First-principles data

Calculations on the band of the bend of OH bonded to Si (mixed with the Si-O stretch of OH bonded to Si; motion of the slab's own bonds; one mode per cell) at the reacting site before the step O-H* + Ru(EtCp)(dmpd) → O-Ru(dmpd)* + EtCpH (dmpd = 2,4-dimethylpentadienyl) on Q³ α-cristobalite SiO$_2$(101) surface (4.9 SiOH nm⁻²) (computational cell 1.6 nm² in area) with r2SCAN+rVV10 yield a contribution of the assigned motion to the band of 61 %. Calculations on the band of the Hf-N stretch of NH2 bonded to Hf (mixed with the rock of CH3 bonded to N; 2 modes per cell) at the reacting site before the step N-Hf(NH2)(NMe2)2* + NH3 → N-Hf(NH2)2(NMe2)* + HNMe2 (earlier: Hf(NMe2)4 binds at N-H and loses NMe2 as HNMe2, then NH3 replaces the grafted group's NMe2 with NH2, releasing HNMe2) on β-phase Si$_3$N$_4$ (0001) surface with areal densities of 6.0 NH$_2$/nm² and 6.0 NH/nm² (computational cell 1.5 nm² in area) with r2SCAN+rVV10 (remark: less sure, as it couples to atoms that were held) yield a contribution of the assigned motion to the band of 31 %. Calculations on the band of the wag of GeH2 bonded to C and Si (mixed with the rock of CH3 bonded to Ge; one mode per cell) at the reacting site after the step GeH3CH3(g) → GeH2CH3* + H* (at the two atoms of one dimer (bare Si and bare Si)) on bare silicon (001) surface with a 2×1 reconstruction (computational cell 2.4 nm² in area) with r2SCAN+rVV10 (remark: the product may have lower forms) yield a contribution of the assigned motion to the band of 72 %. With r2SCAN+rVV10, we obtain for the band of the rock of SiH2 bonded to two O (mixed with the skeletal bend at SiH2 bonded to two O; one mode per cell) at the reacting site after the step O-H* + O-SiH3* → (O)2SiH2* + H2 (earlier: SiH3(NiPr2) binds at O-H and loses NiPr2 as HNiPr2) on amorphous InGaZnO$_4$ with a surface OH density of 6.9 nm⁻² (computational cell 1.2 nm² in area) (remark: one small patch, and a learned potential made the glass; the product may have lower forms) a contribution of the assigned motion to the band of 47 %.